Computed values

compound & space group & functional & density [g cm⁻³] & E_hull (compound itself excluded from the hull) [meV/atom] & E_coh per atom [eV/atom] & total DOS at the Fermi energy [per eV per atom] \\
\hline
LaMo6S8 & R-3, No. 148 & r2SCAN meta-GGA & 5.71 & -62 & 5.21 & 0.46 \\